* BeMgGe2As4 (#121): PBEsol formation energy from the elements -0.15 eV per atom
* NbIr2Co (#63): r2SCAN (remark: doubtful: it includes the strain energy of another functional's geometry) formation energy from the elements -0.47 eV per atom
* InNi3Sn3 (#8): r2SCAN formation energy from the elements -0.18 eV per atom
* Y3Ga2SiGe (#8): PET-OMAD-S (machine-learned potential) formation energy from the elements -0.79 eV per atom